Calculated properties

- clean (-111)-oriented monoclinic ZrO2 surface, Cl atom (bonded to Si, and to Zr of the surface; Cl-Si 2.15 Å, Cl-surface Zr 2.81 Å) of intact adsorbed SiHCl3, surface coverage 0.75 nm⁻²: PBEsol ΔSCF on r2SCAN+rVV10 geometries (remark: not checked against measurements; at best metastable, as a reacted form is lower) core-level Cl 2p3/2 binding-energy shift (relative to Cl bonded to Si in gaseous SiHCl3) -1.65 eV
- (101) surface of α-cristobalite SiO2 with a single-silanol density of 4.9 nm⁻², Cl atom (in Cl3V; bonded to V; accepting an H bond from O; one of 2 alike) of the adsorbed product of the step O-H* + VCl4 → O-VCl3* + HCl, surface coverage 0.61 nm⁻²: PBEsol ΔSCF on r2SCAN+rVV10 geometries (remark: not checked against measurements; the product may have lower forms) core-level Cl 2p3/2 binding-energy shift (relative to Cl bonded to H in gaseous HCl) -2.78 eV
- bare MgO(100) surface, Cl atom (bonded to Ta, and to Mg of the surface; one of 4 alike) of intact adsorbed TaCl5, surface coverage 0.71 nm⁻²: r2SCAN ΔSCF on r2SCAN+rVV10 geometries (remark: not checked against measurements; a bond of the surface opens) core-level Cl 2p3/2 binding-energy shift (relative to Cl bonded to Ta in gaseous TaCl5, a mean over 5 such atoms) -2.35 eV, initial-state part of the Cl 2p3/2 shift (relative to Cl bonded to Ta in gaseous TaCl5, a mean over 5 such atoms) -1.52 eV, final-state (screening) part of the Cl 2p3/2 shift (relative to Cl bonded to Ta in gaseous TaCl5, a mean over 5 such atoms) -0.83 eV
- amorphous HfO2 with 6.7 F per nm², Cl atom (bonded to Al) of intact adsorbed AlCl3, coverage 0.84 per nm²: PBEsol ΔSCF on r2SCAN+rVV10 geometries (remark: not checked against measurements; one small patch, and a learned potential made the glass; the surface is metastable, as it has a lower form) core-level Cl 2p3/2 binding-energy shift (relative to Cl bonded to Al in gaseous AlCl3) -0.88 eV